An interstitial tantalum atom in indium(III) nitride was studied in DD-RSH-CAM + a hydrogenic model with r2SCAN's band mass (remark: an unsure finite-size correction; a lower state may be missing; spin-orbit coupling matters here, and is left out; less sure for a partly filled d or f shell; the guest may have taken a host atom's site; this method missed its lab check), where its transition level above valence band (+5/+4) equals 0.55 eV and its transition level below conduction band (+5/+4) equals 0.13 eV.
Within LAK on r2SCAN geometries, an O atom (bonded to 1 Ga and 2 Zn; 1.82 Å from the defect) at an O vacancy holding two H (charge +2; as one H on metal and a hydroxyl; the missing O was bonded to 1 Ga and 3 Zn; nearest metals Ga at 1.7 Å, Zn at 2.0 Å, Zn at 2.1 Å, Zn at 2.4 Å and Ga at 3.3 Å) in amorphous multicomponent oxide with In, Ga and Zn cations in a mole ratio of 1:3:6 (remark: such values missed their lab check; a learned potential made the glass; includes a lasting rearrangement of the glass; the sign means little, as η is near 1) is found to have a quadrupole coupling C_Q of ¹⁷O of -3.47 MHz.
Within LAK on r2SCAN geometries, an O atom (neighbours In at 2.06 Å (which has 5 O), In at 2.08 Å (5 O), In at 2.11 Å (5 O); 2.65 Å from the defect) at interstitial H (charge 0; as H on metal; nearest metals In at 2.1 Å, In at 2.7 Å, In at 2.8 Å, Zn at 3.0 Å and In at 3.4 Å) in underdense amorphous InGaZnO₄ of density 5.53 g/cm³ (remark: a learned potential made the glass; this form is never the stable one in HSE06) is found to have a net s spin on the atom (in its PAW sphere) of 0.001 electrons and a net p spin on the atom (in its PAW sphere) of 0.022 electrons.
HCl(aq) + Sc(OH)₂(OSc(OH)₂(H₂O))(H₂O)(aq) → ScCl(OH)₂(H₂O)(aq) + Sc(OH)₃(H₂O)(aq) (in pure water, 1 M undissociated molecules, continuum solvation only) was studied in r2SCAN-D4/SMD//B3LYP-D4 (remark: checked against only a few measurements), where its Gibbs energy of reaction at 25 °C equals -31.9 kJ/mol.
A surface Si atom (bonded to 3 Si, and to C of the adsorbate; 0.5 Å below the adsorbate-free surface's top heavy atom) beside reacted W(CO)6 (split into C5O5W (on Si) and CO (on Si)) on bare Si(100) p(2×2) surface with tilted dimers (θ = 0.85 nm⁻²) was studied in r2SCAN on r2SCAN+rVV10 geometries (remark: other products may be lower), where its Bader charge of Si (ground state) equals 0.17 e and its Bader charge of Si (with the core hole, counting its charge) equals -0.37 e.
the gas-phase dissociation TiCl2(NMe2) → TiCl2 + NMe2 was studied in ωB97M-V//ωB97X-D3(BJ) (remark: not checked against measurements; unsure, as CCSD(T) disagrees), where its bond dissociation energy at 0 K equals 3.35 eV.
CH₃CCH(ads) → CH₂CCH(ads) + H(ads) on hexagonal MoSi₂(10-11) (Si termination) was studied in RPBE//rev-vdW-DF2 (remark: not checked against measurements), where its reaction energy (each species adsorbed separately) equals 0.20 eV.
Antimony at the selenium position in zinc(II) selenide was studied in r2SCAN with HSE06 band edges (remark: this method missed its lab check), where its highest stable charge equals 1 e and its lowest stable charge equals -1 e.
CCHCHCC* dissociation into CHCC* and CHC* on Ru(10-15) was studied in r2SCAN+rVV10//rev-vdW-DF2 (remark: not checked against measurements), where its reaction energy (each species adsorbed separately) equals -0.11 eV.
Within r2SCAN-D4//PBE0-D3(BJ), the gas-phase reaction SnH3(OiPr) → SnH2(OiPr) + H is found to have a bond dissociation enthalpy at 298 K of 293.6 kJ/mol.
Within r2SCAN+rVV10, the reaction C6H4N3* + H2 → benzotriazole + H* at a full inhibitor layer of benzotriazole (bound by benzotriazole + OH* → C6H4N3* + H2O; 2.1 per nm²) on amorphous SiO2 with 4.1 OH per nm² (1.45 nm² cell) (remark: this method missed its lab check on layers' densities and losses; one patch of a glass that a learned potential made; the slab has a lower form) is found to have an activation barrier (from the adsorbed state) of 1.54 eV, a transition-state energy (relative to the separated reactants) of 1.48 eV, a reaction energy (from the separated reactants to the adsorbed products) of 0.12 eV, a reaction energy (from the separated reactants to the separated products) of 1.02 eV and a desorption energy of the gaseous product of 0.90 eV.
Gd-doped polar orthorhombic ZrO₂ (Pca2₁) with Gd on 6.25% of cation sites and charge-compensating vacancies on 1.56% of O sites ((001) film, +2% biaxial strain, Zr₃₀Gd₂O₆₃ SQS cell, homogeneous polarization switching with polar and spacer layers interchanged) was studied in r2SCAN+rVV10 (remark: not checked against measurements), where its energy of the reversed state relative to the start, with the dopants left in place equals -2.1 meV per formula unit and its spontaneous polarization (half the charge switched along c) equals 40.8 μC/cm².
the gas-phase dissociation AlH2(OMe) → AlH2 + OCH3 was studied in r2SCAN-D4//ωB97X-D3(BJ) (remark: not checked against measurements), where its bond dissociation energy at 0 K equals 4.64 eV.
Within r2SCAN+rVV10, a neutral Sb atom on As's site in clean (110)-oriented GaAs surface (A = 1.35 nm² per surface cell) is found to have a Bader charge of the Sb atom (in the top atomic layer) of -0.28 e, a Bader charge of the Sb atom (in the second atomic layer) of -0.40 e, a Bader charge of the Sb atom (in the third atomic layer) of -0.43 e, a Bader charge of the Sb atom (in the fourth atomic layer) of -0.41 e and a Bader charge of the Sb atom (in the sixth atomic layer) of -0.42 e.
sphalerite-type Ga₀.₇₅Sc₀.₂₅N with Al occupying 25% of the cation sublattice (zero external stress, random alloy modelled by one Ga₂₄Sc₁₂Al₁₂N₄₈ SQS) was studied in HSE06 on r2SCAN+rVV10 geometries (remark: not checked against measurements), where its energy relative to the wurtzite phase equals 63.5 meV per formula unit.
the transition state of the gas-phase protolysis Ir(acac)(cod) + HI → Ir(cod)I + Hacac (singlet path; Hacac: acetylacetone (enol), acac: acetylacetonate, cod: 1,5-cyclooctadiene) was studied in ωB97X-D3(BJ), where its magnitude of the imaginary frequency equals 746 cm-1 and its total Hirshfeld charge on the first reactant's atoms equals 0.26 e.
Within r2SCAN meta-GGA, regular O atom near the a-Al₂O₃/a-InGaZnO₄ interface (6.4 Å into the amorphous InGaZnO4 from interface 1, total charge +1, reaction: among the atoms of O-H, a step that breaks In-O, Zn-O and O-H and forms Zn-O and O-H) (remark: one path at one site in one model; a more direct path may be much lower; only H's modes are counted, with one too many at the saddle; not checked against measurements) is found to have a zero-point correction to the forward barrier (with hydrogen) of -0.057 eV, a zero-point correction to the forward barrier (with deuterium) of -0.040 eV, a zero-point correction to the reverse barrier (with hydrogen) of -0.055 eV, a zero-point correction to the reverse barrier (with deuterium) of -0.039 eV, a zero-point correction to the reaction energy (with hydrogen) of -0.002 eV and a zero-point correction to the reaction energy (with deuterium) of -0.002 eV.
the gas-phase bond fission of SeH(NH₂) yielding Se(NH₂) + H was studied in PBE0-D3(BJ)//ωB97X-D3(BJ) (remark: not checked against measurements), where its bond dissociation energy at 0 K equals 2.70 eV.
the gas-phase dissociation RhCp(C2H4)(CO)⁻ → Rh(C2H4)(CO)⁻ + Cp was studied in ωB97M-V//ωB97X-D3(BJ) (remark: not checked against measurements), where its dissociation energy at 0 K equals 2.27 eV.
The reaction GeCl4 → GeCl3* + Cl* on Ge(100) (2×1) reconstructed surface with every dimer atom capped by one H (A = 1.28 nm² per cell) was studied in r2SCAN+rVV10 (remark: this method missed its lab check on barriers; from a constrained structure, not a true saddle), where its activation barrier (from the adsorbed state) equals 1.14 eV and its transition-state energy (relative to the separated reactants) equals 0.77 eV.
Ru on Hf's site in monoclinic HfO2 (space group P21/c) (net spin 1 μB at charge -3 and 0 μB at charge -4, in a metastable form at charge -3) was studied in DD-r2SCAN (remark: one charge is never the lowest (negative U); a lower electronic state was found; such values missed their lab check), where its vertical photoionization energy (electron release from charge -4) equals 3.01 eV.
the vapor-phase conversion of YCl₃ and Si₂H₆ into YHCl₂ and SiH₃SiH₂Cl by exchange of ligands was studied in collision-limit rate theory on r2SCAN-D4//ωB97X-D3(BJ) (remark: not checked against measurements; no saddle was found, and the real rate may be far lower), where its log10 of an upper bound on the rate constant in cm³ molecule⁻¹ s⁻¹ (100 °C, high-pressure limit) equals -29.2, its log10 of an upper bound on the rate constant in cm³ molecule⁻¹ s⁻¹ (200 °C, high-pressure limit) equals -24.7, its log10 of an upper bound on the rate constant in cm³ molecule⁻¹ s⁻¹ (300 °C, high-pressure limit) equals -21.7 and its log10 of an upper bound on the rate constant in cm³ molecule⁻¹ s⁻¹ (400 °C, high-pressure limit) equals -19.6.
Within DLPNO-CCSD(T)/CBS//B3LYP-D4 plus ωB97M-V/SMD solvation, the aqueous GeF₃-SiH₃ + F⁻ reaction (Ge–Si cleavage, SiGe cluster model) (3 added explicit waters, c(etchant) = 1 mol/L, along the associative path) (remark: this method missed its lab check; the change with temperature is unreliable; ωB97M-V's barriers for Ge and SiGe are far above those from measured etch rates) is found to have a log10 of the Eyring rate per bond in s⁻¹ (80 °C, 1 mol/L of etchant) of -14.5.
heavily doped InGaZnO₄ (R3m) in which 1.4×10²¹ titanium atoms per cm³ replace 11.1% of the indium atoms (non-SOC calculation, crystal with distinct Ga and Zn layers, ordered array of charge-neutral dopants, undoped lattice constants from r2SCAN) was studied in TASK on r2SCAN geometries (remark: not checked against measurements; dopant states pin the Fermi level, so the carrier count is an estimate), where its Fermi level above the conduction band edge equals 0.539 eV.